Calculated properties

Ru on Ta(110) in pseudomorphic registry; r2SCAN+rVV10; lower principal misfit strain (positive if stretched) (against its own hcp (0001)): -0.3 %; higher principal misfit strain (positive if stretched) (against its own hcp (0001)): 22.2 %; biaxial strain ε vs. bcc (110) at equal volume per atom (tensile > 0): 10.1 %
Al on Nb(110) in pseudomorphic registry; r2SCAN+rVV10; lower principal misfit strain (positive if stretched) (against its own fcc (111)): -4.7 %; higher principal misfit strain (positive if stretched) (against its own fcc (111)): 16.8 %; biaxial strain ε vs. bcc (110) at equal volume per atom (tensile > 0): 4.0 %